Simulation summary

## Cu3 P1 Y1 [I4mm, tetragonal]
r²SCAN results
electronic density of states near the Fermi level (within about 0.2 eV): 0.345 states/eV per atom
G_VRH: 49.98 GPa
VRH Young's modulus: 132.2 GPa
elastic constant C11: 200.6 GPa
elastic constant C12: 65.98 GPa
elastic constant C13: 105.1 GPa

## C1 Mg1 Ni1 Rh2 [P4/mmm, tetragonal], (110)-plane biaxial strain: -2.4%
HSE06 results
cell volume per atom: 11.8 Å^3/atom

## Ag1 Lu1 O2 Y1 [I4mm, tetragonal]
HSE06 results
cell volume per atom: 17.8 Å^3/atom

## Ag4 Cu1 Pd1 [Pmmm, orthorhombic]
EAM (force field) results
lowest zone-centre optic mode frequency (negative when imaginary): 50.39 cm^-1